First-principles data

Y$_4$B (Cmcm)
functional: DFT (r2SCAN)
ρ: 4.44 g/cc
energy relative to the most stable decomposition products: 35 meV atom⁻¹
cohesive energy (E$_{coh}$): 4.69 eV per atom
DOS(E$_F$): 0.72 per eV per atom

V$_2$SiSe$_5$ (P-1)
functional: r2SCAN+rVV10
volume: 24 Å³/atom